Computed values

Pt2Ni3La (Cmmm)
functional: DFT (r2SCAN)
D(EF) with spin-orbit interaction: 0.66 per eV per atom
atomization energy per atom with SOC: 5.24 eV atom⁻¹

Ga2PtPdBa (P4/nmm)
functional: DFT (r2SCAN)
D(EF) with spin-orbit interaction: 0.53 per eV per atom

CoAcSrO4 (Ama2)
functional: r²SCAN+U
D(EF) with spin-orbit interaction: 0.11 per eV per atom

low-temperature phase MnBi (P63/mmc)
functional: DFT (r2SCAN)
D(EF) with spin-orbit interaction: 0.43 per eV per atom